According to r²SCAN, the N atom at the [1-100]-axis symmetric tilt grain boundary on the (11-21) plane of hcp Ru (one segregated atom for every 0.84 nm² of boundary) (remark: not checked against measurements; the host has moments that may be an artifact) has an E_seg^FS (interstitial site in bulk Ru → most stable site on either fracture surface, negative = bound) of -2.71 eV.